Computed values

| Formula | Symmetry | Case | Method | Ideal shear strength [GPa] | Shear strain at the peak stress [%] |
|---|---|---|---|---|---|
| Os₄NiVSc₂B₂ | No. 127 | plane: (0 0 1), along: 1 0 0 | GGA-PBEsol | 28.2 | 26 |
| tantalum(II) oxide | No. 221 | plane: (0 0 1), along: 1 1 0 | r²SCAN | 28.1 | 35 |
| Cr₂TiZrGe₂ | No. 11 | plane: (0 0 1), along: 1 0 0 | r²SCAN | 11.4 | 28 |
| NiAl2O4 | I-42d | plane: (0 1 0), along: 1 0 0 | r²SCAN | 32.0 | 25 |
| Ta₂Hf₂Mg₃O₂N₆H₂ | No. 166 | plane: (0 0 1), along: 1 0 0 | GGA-PBEsol | 1.1 | 2 |
| Os₄CoWSc₂B₂ | No. 127 | plane: (0 1 0), along: 1 0 0 | r²SCAN | 18.7 | 30 |